crystal & symmetry & functional & result \\
\hline
Ti3Hf3C4 & P3m1 & r²SCAN & DOS within ~0.2 eV of E$_{F}$ 0.360 states/eV per atom \\
Ag$_{3}$BiSe$_{4}$ & P$\bar{4}$3m & HSE & DOS within ~0.2 eV of E$_{F}$ 0.212 states/eV per atom \\
Ta$_{4}$Ni & I4/m & DFT-LDA & DOS within ~0.2 eV of E$_{F}$ 1.083 states/eV per atom \\
Mn$_{3}$AsCl$_{2}$Br & Pm & DFT-LDA & DOS within ~0.2 eV of E$_{F}$ 0.741 states/eV per atom; spin polarization near E$_{F}$ -89.47 %; largest on-site spin moment 4.463 μB \\